According to ωB97M-V/SMD//B3LYP-D4, the aqueous cleavage of the Si-Si bond of SiH3-SiH3 (a cluster model of silicon) by HF2⁻ with NH4⁺ (3 further explicit waters, etchant at 1 mol/L, its parts already together, associative path) (remark: this method missed its lab check) has an electronic energy of the reactant complex relative to the separated reactants of -17.1 kJ/mol, an electronic energy of the first transition state relative to the separated reactants (Si-F forms) of 31.2 kJ/mol, an electronic energy of the intermediate relative to the separated reactants (adduct) of 19.3 kJ/mol, an electronic energy of the second transition state relative to the separated reactants (Si-Si breaks and H transfer) of 57.7 kJ/mol and an electronic energy of the product complex relative to the separated reactants of -123.4 kJ/mol.
According to ωB97M-V/SMD//B3LYP-D4, the cleavage of the Si–O bond by HCl in water for the Si(OH)₂F-OSi(OH)₃ cluster model of SiO₂ (3 further explicit waters, etchant at 1 mol/L, its parts already together, associative path) (remark: this method missed its lab check) has an electronic energy of the reactant complex relative to the separated reactants of -69.9 kJ/mol, an electronic energy of the first transition state relative to the separated reactants (Si-Cl forms and H transfer) of 8.7 kJ/mol, an electronic energy of the intermediate relative to the separated reactants (adduct) of 6.4 kJ/mol, an electronic energy of the second transition state relative to the separated reactants (Si-O breaks) of 14.9 kJ/mol and an electronic energy of the product complex relative to the separated reactants of -5.6 kJ/mol.